Simulation summary

BaC2O2N2 [R-3c] (temperature: 600 K) was studied in DFT (r2SCAN), where its phonon frequency at 50% of cumulative κ_lat (grain size 100 nm) equals 44 cm⁻¹ and its phonon frequency at 90% of cumulative κ_lat (grain size 100 nm) equals 119 cm⁻¹. arsenopyrite-type RuSbS (temperature: 300 K) was studied in DFT (r2SCAN), where its phonon frequency at 50% of cumulative κ_lat (grain size 100 nm) equals 94 cm⁻¹ and its phonon frequency at 90% of cumulative κ_lat (grain size 100 nm) equals 153 cm⁻¹. RhNaRb2Cl6 [P-3m1] (temperature: 300 K) was studied in r2SCAN+rVV10, where its phonon frequency at 50% of cumulative κ_lat (grain size 100 nm) equals 35 cm⁻¹ and its phonon frequency at 90% of cumulative κ_lat (grain size 100 nm) equals 134 cm⁻¹. Within DFT (r2SCAN), MgB2C2 [Pnnm] (temperature: 600 K) is found to have a phonon frequency at 50% of cumulative κ_lat (grain size 100 nm) of 522 cm⁻¹ and a phonon frequency at 90% of cumulative κ_lat (grain size 100 nm) of 897 cm⁻¹. YBO3 [R-3c] (temperature: 300 K) was studied in DFT (r2SCAN), where its phonon frequency at 50% of cumulative κ_lat (grain size 100 nm) equals 99 cm⁻¹ and its phonon frequency at 90% of cumulative κ_lat (grain size 100 nm) equals 212 cm⁻¹. Within DFT (r2SCAN), SnSi2O6 [C2/c] (temperature: 600 K) is found to have a phonon frequency at 50% of cumulative κ_lat (grain size 100 nm) of 91 cm⁻¹ and a phonon frequency at 90% of cumulative κ_lat (grain size 100 nm) of 411 cm⁻¹. Fe4MnZnO8 [F-43m] (temperature: 300 K) was studied in r2SCAN+U, where its phonon frequency at 50% of cumulative κ_lat (grain size 100 nm) equals 94 cm⁻¹ and its phonon frequency at 90% of cumulative κ_lat (grain size 100 nm) equals 241 cm⁻¹. SnBa4Sb4 [P4_2/nmc] (temperature: 600 K) was studied in r2SCAN+rVV10, where its phonon frequency at 50% of cumulative κ_lat (grain size 100 nm) equals 30 cm⁻¹ and its phonon frequency at 90% of cumulative κ_lat (grain size 100 nm) equals 72 cm⁻¹. K3YB2O6 [Pnnm] (temperature: 300 K) was studied in DFT (r2SCAN), where its phonon frequency at 50% of cumulative κ_lat (grain size 100 nm) equals 90 cm⁻¹ and its phonon frequency at 90% of cumulative κ_lat (grain size 100 nm) equals 262 cm⁻¹. Within DFT (r2SCAN), Al4GeO8 [C2/m] (temperature: 300 K) is found to have a phonon frequency at 50% of cumulative κ_lat (grain size 100 nm) of 191 cm⁻¹ and a phonon frequency at 90% of cumulative κ_lat (grain size 100 nm) of 375 cm⁻¹. Within DFT (r2SCAN), Ru2O5 [C2/m] (temperature: 300 K) is found to have a phonon frequency at 50% of cumulative κ_lat (grain size 100 nm) of 106 cm⁻¹ and a phonon frequency at 90% of cumulative κ_lat (grain size 100 nm) of 255 cm⁻¹. RuFeSr4O8 [Cmmm] (temperature: 300 K) was studied in r2SCAN+U, where its phonon frequency at 50% of cumulative κ_lat (grain size 100 nm) equals 81 cm⁻¹ and its phonon frequency at 90% of cumulative κ_lat (grain size 100 nm) equals 306 cm⁻¹.